Simulation summary

When orthorhombic TiHfSi₄ [Amm2] ((001) biaxial strain, ε = -3%) is calculated with PW91, the density of states within about 0.2 eV of the Fermi level is 0.238 states/eV per atom, the energy relative to the unstrained cell is 27.51 meV/atom and the mean in-plane stress, positive in tension is -10.04 GPa.

When monoclinic MoTi₄N₅ [C2/m] (ε_biax = -3% in the (001) plane, all other strains zero) is calculated with DFT (PBEsol), the density of states within about 0.2 eV of the Fermi level is 0.355 states/eV per atom, the energy relative to the unstrained cell is 43.96 meV/atom and the mean in-plane stress, positive in tension is -27.03 GPa.